DFT results

When substitutional Sr on the Hf site in HfZrO4 [Cmmm] is calculated with r2SCAN, the shortest Sr–O bond length, q = -1 is 2.29 Å and the off-centre displacement of the Sr atom at charge -1 is 0.10 Å.
When substitutional Sr on the Ba site in tetragonal BaTiO3 [P4mm] is calculated with HSE06 (remark: the perfect host is probably unstable at 0 K; this charge state isn't settled), the shortest Sr–O bond length, q = +2 is 2.50 Å and the off-centre displacement of the Sr atom at charge +2 is 0.18 Å.